DFT results

formula & symmetry & case & theory & remark & result \\
\hline
Ga$_2$O$_3$ & No. 12 & cleavage on the (111) plane, β-gallia-type structure, axes b < c < a, β = 104°, cut between atomic planes 1.16 Å apart, with O outermost on both sides & DFT-r2SCAN & not checked against measurements; a lower structure may be missing & relaxed work of separation (both faces together, in the 1×1 cell) 3.07 J/m² \\
Rh & No. 225 & cleavage through a sheet of interstitial H in the (111) plane, 8.0 H per nm² or 1 per 2 primitive cells of the plane, neutral cell, cut between atomic planes 2.19 Å apart & PBEsol on rescaled r2SCAN geometries & not checked against measurements & relaxed work of separation (both faces together) 3.92 J/m² \\
Fe & Im-3m & cleavage through a sheet of Sb on Fe sites in the (100) plane, 3.22 Sb per nm² or 1 per 4 primitive cells of the plane, neutral cell, cut between atomic planes 1.39 Å apart & DFT-PBEsol & not checked against measurements & relaxed work of separation (both faces together) 4.76 J/m² \\
AlN & No. 186 & cleavage on the (10-11) plane, wurtzite structure, cut between atomic planes 0.39 Å apart, with Al outermost on both sides & r2SCAN+rVV10 on r2SCAN geometries & not checked against measurements; may depend on the slab's thickness & relaxed work of separation (both faces together, in the 1×1 cell) 7.29 J/m²; rigid work of separation (both faces together, unrelaxed) 9.03 J/m² \\